DFT results

Crystal  Space group  System  Theory  Lowest zone-center optical phonon frequency (negative if imaginary) [1/cm]
Cu$_2$SnBr$_6$  #148  at a pressure of 8 GPa  HSE06+D3  33.91
Ba$_2$F$_5$  #72  -  r²SCAN  73.10